- GeSeTe (P3m1), nanosheet, layer number N = 1: r2SCAN+D3(BJ) formation energy 0.07 eV per atom
- intermetallic Ba5Mg4Ga (P4/mmm), (110)-oriented surface, t_film = 8.8 Å: SG4 (remark: doubtful: it includes the strain energy of another functional's geometry) surface energy 0.49 J/m²
- GeSiN2O (Pmm2), S_N defect (next to 1 Ge and 2 Si), 1-in-16 replacement: DFT-LDA (remark: doubtful: it includes the strain energy of another functional's geometry) substitution energy 2.55 eV
- In5Al2P5Sb2 (R3m): PET-OMAD-S (machine-learned potential) elastic constant C44 24.43 GPa, Poisson's ratio (Hill average) 0.300, Vickers hardness (empirical estimate) 4.178 GPa
- ordered Hg0.5Zn0.5Se0.5Te0.5 (P1): SOGGA11-X computed widest gap near the Fermi level 2.633 eV, computed gap between filled and empty levels 2.633 eV
- intermetallic Ni6ZnAl8 (R-3), O_i× defect, supercell size: 60 atoms: HSE (remark: doubtful) density of states within about 0.4 eV of the Fermi level 0.256 states/eV per atom
- W2B (I4/mcm): r²SCAN lattice constant a 5.563 Å, lattice constant c 4.756 Å [expt.: a = 5.568, c = 4.744 Å (C16)]
- ordered Cd0.4Zn0.6Te (Cm), V_Te× defect (site 4 of 5), relative to the pure elements, supercell of 30 atoms: PET-OMat-S (machine-learned potential) formation energy 2.64 eV
- La4Ni5PtMn2Si8 (I-42m): GGA-PBEsol net magnetic moment 0.24 μB per atom
- Pb4CdSe3Te2 (C2/m): SevenNet-0 (machine-learned potential) volume 30.6 Å³ per atom
- SnMoS4 (tin molybdenum sulfide) (Cm): rVV10 lattice constant a 5.953 Å, lattice constant b 3.437 Å, lattice constant c 12.35 Å, density 4.568 g/cm³, mean distance to the nearest neighbour 2.538 Å, mean distance from Mo to its 6 nearest neighbours 2.495 Å
- ordered GeSe0.5Te0.5 (R3m), nanosheet, 2L: rev-vdW-DF2 cleavage energy 0.57 J/m²
- RbAgHgSe2 (C2/m), (010) surface, 6.6 Å film: r²SCAN electron affinity 3.04 eV
- intermetallic V2CoGa (P4/mmm), Al_Co defect, 1-in-8 replacement: GGA-PBEsol density of states within about 0.4 eV of the Fermi level 1.042 states/eV per atom, spin polarisation near the Fermi level -0.54 %, net spin moment of the cell 2.529 μB, largest spin moment on one atom 0.623 μB
- RbZnP (rubidium zinc phosphide) (P63/mmc), (11-20)-oriented surface, t_film = 6.1 Å: HSE electron affinity 2.31 eV
- Pt2CuAl (P4/mmm), Si substituting for Al, 1 in 8: vdW-DF2 density of states within about 0.4 eV of the Fermi level 0.215 states/eV per atom
- lithium niobite (LiNbO2), W_Nb defect, 1-in-8 replacement: HSE (remark: doubtful: it includes the strain energy of another functional's geometry) substitution energy 4.07 eV
- intermetallic La2AgSn2 (P4/mbm): GGA-PBEsol formation energy -0.64 eV per atom
- intermetallic PtCu6 (I4/mmm), (001)-oriented surface, t_film = 11.4 Å: r²SCAN surface energy 1.77 J/m²
- PtGe2 (platinum germanide) (Fm-3m), (311)-oriented surface, t_film = 9.0 Å: TM (remark: doubtful: it includes the strain energy of another functional's geometry) surface energy 1.11 J/m²
- Cs2SeF4Cl2 (I4/m), (101)-oriented surface, t_film = 17.4 Å: GGA-PBEsol computed band gap 3.10 eV
- Sc2MoCr (P4mm): HISS density of states within about 0.4 eV of the Fermi level 0.539 states/eV per atom
- LaCoGeN (P4/nmm): HSE density of states within about 0.2 eV of the Fermi level 0.280 states/eV per atom
- intermetallic Ta4Ru5Zn (P4/mmm), (110)-oriented surface, t_film = 4.5 Å: r²SCAN computed band gap 0.00 eV